Calculated properties

Formula & Space group & System & Functional & Remark & Result \\
\hline
AgBS2 & I-42d & - & DFT-PBE & - & direction-averaged hole mass mh (harmonic mean) 0.831 m_e \\
Pb4Sn3Se7 & R-3m & ordered R-3m structure with 29% unlike-atom pairs & DFT (LDA) & - & D_calc 7.707 g/cm³; average nearest-neighbor distance ⟨dNN⟩ 2.979 angstrom; cell parameter a 4.228 angstrom; unit cell dimension c 72.55 angstrom \\
ordered Hf0.5Ti0.5N & P4/mmm & - & DFT-r2SCAN & without LO-TO splitting & ω_max(Γ) 565 cm^-1 \\
Ru2Ni & P4/nmm & - & DFT-r2SCAN & - & calculated bandgap 0.00 eV \\
SnTiO2S2 & Cmmm & - & MACE-MPA-0 (machine-learned potential) & - & atomic volume 16.0 A^3/atom \\
LiNiGa & P-62m & lattice parameters set to TiNiGa values & DFT-PBE & - & D(E) averaged from about 0.2 eV below to about 0.2 eV above EF 0.504 states/eV per atom \\
W2MoO9 & P-3m1 & - & DFT-PBE & doubtful: it includes the strain energy of another functional's geometry & formation energy per atom -2.07 eV atom⁻¹ \\
ordered CoSi0.25Ge0.75 & R3 & - & DFT-PBEsol & - & bulk modulus B0 197 GPa \\